Calculated properties

V13Mo26C26Cl (#148), no spin | DFT (r2SCAN) | energy of formation: -0.18 eV per atom